First-principles data

Formula, Symmetry, Theory, Result
Ba2Pt3Ga5, Ibam, r²SCAN, bare Drude plasma energy 2.99 eV; minimum unscreened plasma energy over polarizations 2.26 eV; lowest plasmon energy 12.05 eV; plasmonic quality factor −ε_1/ε_2 at 633 nm 0.44; solar absorptance of an opaque sample 40 %; daylight transmittance of a 10 nm film 33 %
RuV15, Pm-3m, r²SCAN, bare Drude plasma energy 6.36 eV; lowest plasmon energy 10.52 eV; solar absorptance of an opaque sample 37 %; daylight transmittance of a 10 nm film 18 %; mean imaginary part of the interband dielectric function from 800 to 2500 nm 25
SmRh3C, Pm-3m, r²SCAN, bare Drude plasma energy 2.46 eV; lowest plasmon energy 7.49 eV; solar absorptance of an opaque sample 49 %; daylight transmittance of a 10 nm film 16 %; mean imaginary part of the interband dielectric function from 800 to 2500 nm 22
CsCl-type ruthenium monosilicide, Pm-3m, r²SCAN, bare Drude plasma energy 5.80 eV; solar absorptance of an opaque sample 48 %; daylight transmittance of a 10 nm film 36 %; mean imaginary part of the interband dielectric function from 800 to 2500 nm 9.0